a single Cl adatom on Au(111) by r2SCAN+rVV10 (remark: this method missed its lab check on barriers) → minimum activation energy for surface diffusion by hopping 0.054 eV
amorphous-state ZrF₄, reaction Zr(NMe2)4* → Zr vacancy + Zr(NMe2)4(g) at a top Zr atom (originally bonded to 6 F), cell area 1.39 nm² by r2SCAN+rVV10 (remark: not checked against measurements; a state may be metastable; one site of one small amorphous model) → E_des of the etch product 2.40 eV
SiMe3(NMe2) adsorbed on β-Si3N4(10-10) with 4.5 NH2 and 4.5 NH per nm², adsorbed as the whole molecule, 0.76 per square nanometre by r2SCAN+rVV10 → deformation energy of the substrate 0.04 eV, adsorbate distortion energy 0.01 eV, interaction energy (E_int) of the distorted fragments, adsorbate and surface -0.75 eV, nonlocal dispersion contribution to the adsorption energy -0.44 eV
Os in P6₃/mmc, hexagonal, Be at a substitutional site by r2SCAN (remark: not checked against measurements) → heat of solution of Be from bulk beryllium 1.01 eV
gaseous InCl2(Me-amd), name: dichloro(N,N'-dimethylacetamidinato)indium by G0W0@ωB97X-D3(BJ)//ωB97X-D3(BJ) (remark: not checked against measurements) → IE of occupied level 20, numbered from the top with degenerate levels merged 24.8 eV, IE of occupied level 21, numbered from the top with degenerate levels merged 24.9 eV, IE of occupied level 22, numbered from the top with degenerate levels merged 25.1 eV, IE of occupied level 23, numbered from the top with degenerate levels merged 25.2 eV, IE of occupied level 24, numbered from the top with degenerate levels merged 27.4 eV, IE of occupied level 25, numbered from the top with degenerate levels merged 30.0 eV
glassy Ga₂O₃, Ga atom (bonded to 5 O; 3.19 Å from the defect) at an O vacancy (charge 0; the missing O was bonded to 3 Ga; nearest metals Ga at 1.4 Å, Ga at 1.5 Å, Ga at 2.8 Å, Ga at 3.2 Å and Ga at 3.3 Å) by r2SCAN (remark: such values missed their lab check; a learned potential made the glass; the sign means little, as η is near 1) → ⁷¹Ga quadrupole coupling C_Q (eQV_zz/h) -14.1 MHz, ηQ 0.93
wurtzite GaN in P6₃mc, hexagonal, Li substituting for Ga paired with B substituting for Ga, total magnetic moment 1 μB for q = -1 and 0 μB for q = -2 by HISS (remark: such barriers missed their lab check, and real ones can be far lower) → ΔEb for electron capture, q = -1 (classical, from potential energy curves along the configuration coordinate) 0.46 eV, nonradiative electron capture barrier in the Marcus approximation, charge state -1 before capture 0.44 eV, Eb (Marcus), hole capture, q = -2 0.21 eV
amorphous Ga-Zn-O with Ga:Zn = 1:1, Zn atom (with a share of the trapped electrons; neighbours O at 1.89, 1.93 and 2.18 Å; nearest metal Ga at 2.40 Å; 4.86 Å from the defect) at interstitial H (charge -1; as a hydroxyl; nearest metals Zn at 2.4 Å, Ga at 2.4 Å, Zn at 2.4 Å, Zn at 2.6 Å and Ga at 3.2 Å) by LAK ΔSCF on r2SCAN geometries (remark: not checked against measurements; a learned potential made the glass; metals trap two of the electrons; includes a lasting rearrangement of the glass; without the cell's charged background, about 0.2 eV higher per unit of positive charge) → zinc 2p core-level binding energy minus its mean value in the film without defects -0.51 eV
a single Hf adatom at a B step (with a triangular microfacet) of Al(111) by transition-state theory on PBEsol with r2SCAN+rVV10's prefactor (remark: the same calculation in r2SCAN+rVV10 missed its lab check on barriers; the adatom is metastable, as it's lower once it enters or rearranges the surface; the prefactor is assumed, and may be tenfold off) → hopping rate per path along the step edge, at its foot, at 25 °C 3.2e+09 s⁻¹, hopping rate per path along the step edge, at its foot, at 100 °C 1.1e+10 s⁻¹, hopping rate per path along the step edge, at its foot, at 250 °C 4.9e+10 s⁻¹
ZnO (P63mc) with V on 2.78% of the Zn sites (1.2×10²¹ cm⁻³), periodic array of neutral dopants, at the undoped r2SCAN lattice, no spin-orbit coupling by TASK on r2SCAN geometries (remark: the same calculation in HSE06 missed its lab check) → optical effective mass along the c axis (undoped host, rigid bands, same electron concentration) 0.447 m₀, conductivity effective mass perpendicular to c (pristine host, rigid-band model, same electron density) 0.467 m₀
gas-phase dissociation Mo(vtms)(CO)5⁺ → Mo(CO)5 + SiMe3(vinyl)⁺, vtms: vinyltrimethylsilane by ωB97M-V//ωB97X-D3(BJ) (remark: not checked against measurements; far from the other functionals) → dissociation energy D_0 3.05 eV
Nb in Im-3m, cubic, isolated 0.7 nm thick (110) slab, 3 atomic planes, ordered array of 6.4 H adatoms per nm² on the upper surface, at 300 K, current flow in the [1-1-1] direction by PBEsol on rescaled r2SCAN geometries (remark: not checked against measurements) → ballistic conductance per unit width G/W 10.5 G₀/nm, area-normalized ballistic conductance 1.17 ×10¹⁵ S/m², (G_bal/A)/(G_bal/A)_bulk 0.609, ratio of electrical conductivity to that of the bulk for a common constant relaxation time 0.453, ballistic conductance ratio G/G_clean (same crystallographic direction) 0.765